Simulation summary

r2SCAN+rVV10 run on FeVSe2 (space group P21/c, no. 14) finished: effective mass of electrons along the crystallographic c axis = 0.58 m_0, electron mass parallel to the b-axis = 2.2 m_0
DFT-r2SCAN run on Nb2Pd3Se8 (space group Pbam, no. 55) finished: electron effective mass along [100] = 0.46 m_0, effective mass of electrons along the crystallographic c axis = 0.64 m_0, electron mass parallel to the b-axis = 1.1 m_0
r2SCAN+U run on MgCoF5 (space group P21/c) finished: electron mass parallel to the b-axis = 34 m_0
DFT-r2SCAN run on Pa6UN12 (space group R-3, no. 148) finished: m_n* parallel to the (001) plane = 19 m_0, effective mass of electrons along the crystallographic c axis = 6.1 m_0
r2SCAN+rVV10 run on MgPSeS2 (space group C2/m) finished: electron effective mass along [100] = 0.41 m_0, electron mass parallel to the b-axis = 0.49 m_0, effective mass of electrons along the ab-plane normal = 4.2 m_0
r2SCAN+rVV10 run on La4PN2Te2 (space group C2/m, no. 12) finished: effective mass of electrons along the crystallographic c axis = 3.2 m_0, electron mass parallel to the b-axis = 7.7 m_0, m_e* (⊥ bc) = 15 m_0
r2SCAN+U+rVV10 run on MnBr2Cl2 (space group C2/c) finished: effective electron mass m*_e (∥ [101]) = 0.20 m_0
r2SCAN+U run on CaZnCoF6 (space group P-31c, no. 163) finished: m_n* parallel to the (001) plane = 44 m_0